ZrPt2Si2 (I4/mmm) was studied in MS1, where its volume equals 15.8 Å³/atom.